We ran DFT-LDA on ZrTiV$_2$N$_4$ in R3m and found that its DOS near E$_F$ (about ±0.4 eV) is 0.601 states/eV per atom. When a neutral I interstitial (I_i) in orthorhombic TiI2O7 in Cmc2_1, No. 36 (40 atoms/cell) is calculated with DFT (PBEsol) (remark: doubtful: the cells may differ in a second way, such as a distortion that only some of them made, so their differences needn't come from the stated change), the calculated largest spacing between adjacent energy levels near the Fermi level is 1.140 eV. When a neutral native Zr interstitial ($\mathrm{Zr_{i}}$) in YZrZn in Cmcm (36-atom supercell) is calculated with DFT (PBEsol), the DOS near E$_F$ (about ±0.4 eV) is 0.886 states/eV per atom. When a Ta$_2$NbCN$_2$(11$\bar{2}$0) slab in P3m1 (7.4 Å thick film) is calculated with optB88-vdW, the DOS near E$_F$ (about ±0.2 eV) is 0.561 states/eV per atom. We ran r2SCAN meta-GGA on a RaO(11$\bar{2}$0) slab in P6$_3$/mmc (7.8 Å thick film) and found that its ionization potential is 2.02 eV. When Cd incorporated on the Ca sublattice ($\mathrm{Cd_{Ca}}$) in Ca$_2$CuO$_3$ in Immm (1 out of 10) is calculated with HSE06 hybrid DFT, the ΔE$_{sub}$ is 4.23 eV. We ran DFT-LDA on a neutral Si monovacancy ($\mathrm{V_{Si}}$) (site 1 of 2) in Fe$_2$AlSi in Pm$\bar{3}$m (32-atom supercell) and found that its DOS near E$_F$ (about ±0.4 eV) is 0.804 states/eV per atom, its degree of spin polarisation around E$_F$ is -37.42 %, its net magnetic moment of the simulation cell (spin only) is 7.465 μB and its maximum local spin moment is 0.896 μB. When the (110) surface of CaMgAgGa in F-43m (4.9 Å film) is calculated with HSEsol, the calculated band gap E$_g$ is 0.00 eV. We ran r2SCAN meta-GGA on a CaAu$_2$AgAl$_2$(11$\bar{2}$0) slab in P$\bar{3}$m1 (4.4 Å thick film) and found that its average nearest-neighbour interatomic distance is 2.681 Å, its film thickness measured between the outermost atomic centers is 2.682 Å and its min. internuclear distance is 2.551 Å. When Pt$_3$AgGa$_2$ in P4/mmm is calculated with PET-MAD-S 1.6 (machine-learned potential), the E$_{form}$ is -0.48 eV atom⁻¹. When a HfCu$_2$Al(10$\bar{1}$0) slab in P6$_3$/mmc (10.8 Å thick film) is calculated with BEEF-vdW, the calculated band gap E$_g$ is 0.00 eV. We ran DFT (PBEsol) on a Fe$_2$Ni$_7$(0001) slab in P$\bar{3}$1m (18.1 Å thick film) and found that its calculated band gap E$_g$ is 0.00 eV.